{"compound": "wurtzite aluminum nitride", "system": "K atom occupying an Al lattice site (K_Al), charge +1, spin 3/2, about C3v symmetry, nucleus: Al with 4 N at 1.86 to 1.91 Å, 1.91 Å from the atom with the most spin, mean of 3 alike", "method": "PBEsol on HSE06 geometries", "remark": "a state with opposed spins is lower; the ground state is unsure; the isotropic part lacks core polarization", "a_iso(²⁷Al) [MHz]": -5.55, "²⁷Al anisotropic hyperfine constant b (A∥ = a + 2b) [MHz]": 0.20}